DFT results

Within r2SCAN+rVV10, 76.1SiO2·8.7P2O5·15.2MgO glass (remark: a learned potential made the glass) is found to have a cv (harmonic, 500 K) of 0.977 kJ/(kg K) and a cv (harmonic, 600 K) of 1.04 kJ/(kg K).

Within HSE06, Re_Si in Si33.33O66.67 glass (⟨…⟩ over sites) (remark: this method missed its lab check; a learned potential made the glass; HSE06 spreads holes too much in silica) is found to have a vertical level position in the gap measured from EV, charge change 0 to -1 of 6.96 eV, a vertical defect level below Ec, charge state 0 to -1 of 0.54 eV, a vertical level position in the gap measured from EV, charge change -1 to 0 of 3.80 eV and a vertical defect level below Ec, charge state -1 to 0 of 3.69 eV.